Computed values

According to DFT-r2SCAN, trigonal Ag₃O in P-31m, no. 162 has a formation energy from the elements of -0.13 eV per atom.
According to DFT-r2SCAN, tetragonal S₄SiZn₂ in I-4, no. 82 has a formation energy from the elements of -0.86 eV per atom.
At the DFT-r2SCAN level, cubic B₆Fe₂₂W in F-43m, no. 216 shows a formation energy from the elements of -0.12 eV per atom.
At the DFT-HSE06 level, tetragonal GaNaS₂ in I-42d, no. 122 shows a formation energy from the elements of -1.08 eV per atom.